Computed values

We ran vdW-DF2 on NiGa2O4 (nickel gallate) (space group P-3m1, no. 164) and found that its net magnetic moment μ is 0.28 μB per atom.